Simulation summary

| Formula | Space group | System | Theory | Remark | Result | measured |
|---|---|---|---|---|---|---|
| HgTe | I-4m2 | (100) surface, 14.7 Å film | PBEsol | - | vacuum work function 4.57 eV | HgTe (F-43m): work function 5.9 eV |
| CuGaSSe(010) surface | Cc, monoclinic | 11.5 Å film | LDA | - | EA 4.34 eV | - |
| CrN2W | Pmm2, orthorhombic | Ta at the W position (TaW), 25% Ta | PBEsol | - | mean density of states in a window of roughly ±0.4 eV centred on E_F 0.583 states/eV per atom | - |
| AlMgPt2 | P2_1, monoclinic | - | PBEsol | - | E_f -0.86 eV per atom | - |
| NbV3O10 | Pm | - | r2SCAN | - | electron effective mass 1.24 m₀ | - |
| SnPtSe4 | C2/m | sheet, 1 layer | LDA | - | hole conductivity effective mass (directional harmonic mean) 0.428 m₀ | - |
| ClLi4P | R-3m, rhombohedral | - | PBEsol | - | calculated direct gap E_g,dir 0.619 eV | - |
| PtRb2S2(100) surface | Immm, orthorhombic | 5.5 Å film | PBE | - | surface energy γ 0.80 J/m² | - |
| Br3Ti | P-1, triclinic | - | LDA | - | net magnetization 0.25 Bohr magnetons per atom | - |
| Si4TaTi(110) surface | F222, orthorhombic | 4.1 Å film | PBEsol | - | surface energy γ 2.19 J/m² | - |
| O4SiZr(110) surface | I4_1/amd, tetragonal | 7.0 Å film | LDA | - | calculated bandgap energy 4.30 eV | bulk O4SiZr (body-centred tetragonal, I41/amd): band gap 6.5 eV (approximate) |
| C2SiTi(11-20) surface | P3m1, trigonal | 6.4 Å film | PBE | - | ionization energy 4.29 eV | - |
| GaAlO3 | R-3 | (11-20) surface, 7.4 Å film | PBEsol | doubtful: it includes the strain energy of another functional's geometry | surface energy γ 1.94 J/m² | - |
| D023 Al3Zr | - | Ta at the Zr position (TaZr), 25% Ta | PBEsol | - | mean density of states in a window of roughly ±0.4 eV centred on E_F 0.280 states/eV per atom | - |
| ordered Sc0.5Ga0.5N(11-20) surface | R-3m, rhombohedral | 4.6 Å film | LDA | - | surface energy γ 2.75 J/m² | - |
| ordered MoAs0.5P0.5(100) surface | Pmn2_1, orthorhombic | 8.2 Å film | r2SCAN | - | mean density of states in a window of roughly ±0.2 eV centred on E_F 0.725 states/eV per atom | - |
| RhPt | R-3m | (11-20) surface, 9.5 Å film | PBE | - | mean density of states in a window of roughly ±0.2 eV centred on E_F 1.796 states/eV per atom | - |
| N2TaW(100) surface | Imm2, orthorhombic | 8.8 Å film | PBE | - | average distance from each atom to its closest neighbor 2.141 Å; film thickness measured between the outermost atomic centers 7.158 Å; minimum nearest-neighbour distance 2.070 Å | - |
| CuAu-I-type GaSb0.5As0.5 | - | - | SevenNet-0 (machine-learned potential) | - | highest zone-center phonon frequency of the computed cell 197.5 cm⁻¹; GaSb–GaAs mixing energy (F-43m endmembers as reference) 17.62 meV/atom | - |
| LaYO3 | Cm | N substituting for O (next to 1 La and 2 Y), 11.1% N | mBJ | - | M_tot per cell 1 Bohr magnetons; maximum site-projected spin moment 0.546 Bohr magnetons | - |
| CGeSi4 | Imm2, orthorhombic | - | PBE | - | calculated bandgap energy 0.00 eV | - |
| In2GaNAs2 | Imm2 | - | SevenNet-l3i5 (machine-learned potential) | - | volume per atom 21.8 Å3/atom | - |
| ordered InTe0.5Se0.5 | R3m, rhombohedral | - | PET-OMAD-S+D3(BJ) (machine-learned potential) | - | K_0 33 GPa | - |
| Zn2AsBr | R3m | (11-20) surface, 4.1 Å film | PBE+D3 | - | EA 3.24 eV | - |
| Hg3S2Se(010) surface | Cm, monoclinic | 19.0 Å film | HSE06 | - | EA 5.03 eV | - |
| BaO3Ti | Pm, monoclinic | neutral native Ba interstitial (Ba_i), 30-atom cell, from the pure elements | MACE-MPA-0 (machine-learned potential) | - | defect formation enthalpy ΔH_f 8.07 eV | - |
| O4Sn3Zn | Pmm2, orthorhombic | 2D sheet, 1 layer | LDA | doubtful: it relaxed to a cell whose proportions differ from the given one's by over 8% | E_f -1.33 eV per atom | - |
| SSe2TeZn4 | P-42m, tetragonal | neutral S antisite on the Se site (SSe), 32-atom cell, from the pure elements | PET-OMAD-S (machine-learned potential) | - | defect formation enthalpy ΔH_f -0.22 eV | - |
| Cu5Zn | P-3m1 | (10-10) surface, 4.4 Å film | BLYP | - | vacuum work function 4.07 eV | - |
| BO4Sb(100) surface | I-4, tetragonal | 12.0 Å film | r2SCAN | - | average distance from each atom to its closest neighbor 1.521 Å; film thickness measured between the outermost atomic centers 10.78 Å; minimum nearest-neighbour distance 1.350 Å | - |
| Cu2Sb-type AlGeMn | - | - | r2SCAN | - | mean density of states in a window of roughly ±0.4 eV centred on E_F 0.353 states/eV per atom; spin polarization near E_F 32.01 %; maximum site-projected spin moment 2.592 Bohr magnetons | ordered moment 1.7 μB (Cu2Sb type, for Mn, M(I) site) |
| AlO3Y | P3m1, trigonal | - | RPBE | - | hole conductivity effective mass (directional harmonic mean) 1.342 m₀ | - |